DFT results

the reaction CF3C(O)CC(CF3)O* → CC(CF3)O* + CF3CO* on Ru(0001) by RPBE//rev-vdW-DF2 → barrier height from the adsorbed reactant to the transition state 0.64 eV
loss of one O atom from adsorbed CH3CO to the Mo(110) surface, leaving CH3C* and O* by rev-vdW-DF2 (remark: this method missed its lab check) → barrier height from the adsorbed reactant to the transition state 0.23 eV
the reaction Ir(CH2CHCHCH2)(Cp)* → Ir(Cp)* + CH2CHCHCH2* on Ir(211) by r²SCAN+rVV10//rev-vdW-DF2 (remark: the same calculation in rev-vdW-DF2 missed its lab check) → barrier height from the adsorbed reactant to the transition state 0.16 eV, apparent activation barrier, referenced to the gas-phase reactant -4.94 eV
reaction Rh(acac)3* → Rh(CH3C(O)CHC(CH2)O)(acac)2* + H* on Rh(111) precovered with 7.6 H per nm², 1.57 nm² cell, acac: acetylacetonate by rev-vdW-DF2 (remark: this method missed its lab check on clean surfaces' barriers) → barrier height from the adsorbed reactant to the transition state 0.58 eV, transition-state energy relative to that on the clean surface, both referenced to the gas phase 0.41 eV
dissociation of adsorbed SiCl3OCH(CH3)2 into SiCl2OCH(CH3)2* and Cl* on Si-terminated C54 TiSi2(111) by rev-vdW-DF2 (remark: this method missed its lab check) → barrier height from the adsorbed reactant to the transition state 0.70 eV, apparent activation barrier, referenced to the gas-phase reactant 0.12 eV
*Mo(NH)F4 → *Mo(HF)NF3 on β-Mo2N(001) (Mo/N termination) by RPBE//rev-vdW-DF2 → barrier height from the adsorbed reactant to the transition state 1.13 eV
CuCl* → Cu* + Cl* on Cu(111) by optB88-vdW//rev-vdW-DF2 (remark: the same calculation in rev-vdW-DF2 missed its lab check; it probably has a faster way to split) → barrier height from the adsorbed reactant to the transition state 0.18 eV, apparent activation barrier, referenced to the gas-phase reactant -2.28 eV
MoSi2(10-11) surface reaction MoOBr2* → MoOBr* + Br* (hexagonal crystal structure, Si-terminated slab) by optB88-vdW//rev-vdW-DF2 (remark: the same calculation in rev-vdW-DF2 missed its lab check) → barrier height from the adsorbed reactant to the transition state 0.71 eV